Computed values

BaV₂O₂F₈ (space group P622) was studied in HSE06, where its calculated energy gap equals 5.6 eV.

Au₂ScRuO₆ (space group C2) was studied in r2SCAN, where its calculated energy gap equals 0.0 eV.

Within HSE06, ZrOTe (space group P4/nmm) is found to have a calculated energy gap of 1.3 eV.

Within r2SCAN, Co₂Rh₄Be₃Al₂ (space group I4/mmm) is found to have a calculated energy gap of 0.0 eV.

SrMo₂O₆ (space group P2₁/m) was studied in r2SCAN, where its calculated energy gap equals 0.0 eV.

Within r2SCAN+rVV10, Cu₁₃Ta₄Ni₂WS₂₀ (space group P-42m) is found to have a calculated energy gap of 0.0 eV.

Within r2SCAN, Y2MoO5 (space group C2/m) is found to have a calculated energy gap of 0.3 eV.

Fe2GeO5 (space group I41/amd) was studied in r2SCAN+U, where its calculated energy gap equals 1.7 eV.

Within GW (G0W0 from r2SCAN), Ga₄Sb₂O₉ (space group Pbam) (start: r²SCAN) is found to have a calculated energy gap of 4.8 eV.

LuNbO₃ (space group P1) was studied in r2SCAN, where its calculated energy gap equals 1.8 eV.

Within HSE06, Li₁₂AgTi₅Si₆O₂₉ (space group Cm) is found to have a calculated energy gap of 2.2 eV.

Within HSE06, CaMg₃Te₄ (space group P4/mmm) is found to have a calculated energy gap of 0.9 eV.

Within HSE06, MnGeO₄ (space group Pmmm) is found to have a calculated energy gap of 2.3 eV.

Zn3InSi (space group Amm2) (no spin) was studied in r2SCAN, where its calculated energy gap equals 0.0 eV.

6H-perovskite Ba₃LaRu₂O₉ was studied in HSE06, where its calculated energy gap equals 1.7 eV.

Within HSE06, Fe₂Re₄O₁₆(O₂)·12H₂O (space group P-1) is found to have a calculated energy gap of 2.9 eV.

Within r2SCAN+U+rVV10, iron orthotantalate (space group C2/m) is found to have a calculated energy gap of 2.8 eV.

Within r2SCAN, Ti₅Co₂GaC₅ (space group P4/mmm) is found to have a calculated energy gap of 0.0 eV.

Within r2SCAN, Y₄MnFe₂AlO₁₂ (space group P2₁/c) is found to have a calculated energy gap of 0.8 eV.

Within r2SCAN, LaInO3 (space group C2/m) is found to have a calculated energy gap of 2.6 eV.

Within HSE06, C₁₃H₇N₃Se (space group P2₁) is found to have a calculated energy gap of 1.3 eV.

Within HSEsol, Cs₂HgSn (space group Cmcm) is found to have a calculated energy gap of 0.6 eV.

CaCr₂Se₄ (space group Fd-3m) was studied in r2SCAN+rVV10, where its calculated energy gap equals 1.3 eV.

Within HSE06, Rb₇Si₂O₇(NO₃) (space group R3) is found to have a calculated energy gap of 1.6 eV.

Within r2SCAN, In₂Sn (space group I4/mmm) (spin-restricted) is found to have a calculated energy gap of 0.0 eV.

Within r2SCAN, HfGe₃ (space group Cmcm) is found to have a calculated energy gap of 0.0 eV.

Na₂Ba₉Ni₄O₁₈ (space group P321) was studied in r2SCAN, where its calculated energy gap equals 0.8 eV.

Within r2SCAN, NiAl₃SiN₅ (space group P-42₁m) is found to have a calculated energy gap of 0.6 eV.

Within HSE06, NiCoMnO₅(OH) (space group Pmn2₁) is found to have a calculated energy gap of 1.7 eV.

Within r2SCAN, YMo (space group R-3m) is found to have a calculated energy gap of 0.0 eV.

ZrSn2O4 (space group C2/m) was studied in HSE06, where its calculated energy gap equals 2.1 eV.

ScNbSe₄ (space group P-3m1) was studied in r2SCAN+rVV10, where its calculated energy gap equals 0.0 eV.